First-principles data

When VN(100)/cubic CdSe(100) is calculated with r2SCAN+rVV10 (remark: this method failed a lab check: work of separation), the work of interfacial separation is 0.534 J m⁻².
We ran r2SCAN+rVV10 on BaPd(010)/BAs(110) and found that its d_min (film–substrate) is 2.72 Å and its dipole-induced potential shift at the interface is -2.53 eV.
We ran r²SCAN on an Ag₃Al gate electrode on amorphous HfSiO₄ (remark: a learned potential made the glass) and found that its separated-electrode WF is 4.16 eV and its work of adhesion W_ad for rigid separation is 0.488 J m⁻².
When the junction between Hg₀.₁₈₇₅Zn₀.₆₈₇₅Cd₀.₁₂₅S₀.₁₈₇₅Te₀.₈₁₂₅ and InAs₀.₅P₀.₁₈₇₅Sb₀.₃₁₂₅ on a (110) CdSe₀.₇₅Te₀.₂₅ substrate is calculated with HSE06 + spin-orbit coupling, the ΔE_v (Hg₀.₁₈₇₅Zn₀.₆₈₇₅Cd₀.₁₂₅S₀.₁₈₇₅Te₀.₈₁₂₅ relative to InAs₀.₅P₀.₁₈₇₅Sb₀.₃₁₂₅) is -0.315 eV, the calculated band gap of Hg₀.₁₈₇₅Zn₀.₆₈₇₅Cd₀.₁₂₅S₀.₁₈₇₅Te₀.₈₁₂₅ is 1.14 eV and the calculated band gap of InAs₀.₅P₀.₁₈₇₅Sb₀.₃₁₂₅ is 0.130 eV.
When BaSe(100)/SnO₂(110) is calculated with r2SCAN+rVV10, the work of interfacial separation is 0.791 J m⁻², the d_min (film–substrate) is 2.90 Å and the dipole-induced potential shift at the interface is -1.46 eV.
When the monolayer MoSi₂N₄/Ni(100) interface is calculated with r2SCAN+rVV10 with HSE06 band edges (remark: this method failed a lab check: a barrier's change between two contacts, against spectra), the n-type Schottky barrier is 0.00120 eV and the p-type Schottky barrier is 2.38 eV.
We ran r2SCAN+rVV10 on F-43m GaSb(110) on Pm-3m BaSnO3(110), fit 2 and found that its work of interfacial separation is 1.32 J m⁻², its d_min (film–substrate) is 1.92 Å and its dipole-induced potential shift at the interface is 0.0553 eV.
We ran r2SCAN+rVV10 with HSE06 band edges on an Ag(111)/TeO₂(100) stack and found that its n-type Schottky barrier is 1.49 eV.
When Fm-3m PbS(100) on Fm-3m CaO(100) is calculated with r2SCAN+rVV10, the work of interfacial separation is 0.520 J m⁻², the d_min (film–substrate) is 2.46 Å and the dipole-induced potential shift at the interface is 1.04 eV.
When MoSeS/Mo₀.₇₅W₀.₂₅S₂ bilayer is calculated with r2SCAN+rVV10 with HSE06 band edges, the ΔE_c (MoSeS relative to Mo₀.₇₅W₀.₂₅S₂) is -0.257 eV.
When hexagonal C(0001)/HfSe₃(001) is calculated with r2SCAN+rVV10 (remark: this method failed a lab check: work of separation), the work of interfacial separation is 0.335 J m⁻².
We ran r2SCAN+rVV10 on P-3m1 Ti2O(01-11) on Pm-3m ScPd3(100) and found that its work of interfacial separation is 3.51 J m⁻², its d_min (film–substrate) is 2.44 Å and its ΔΦ (Ti₂O relative to ScPd₃) is -1.22 eV.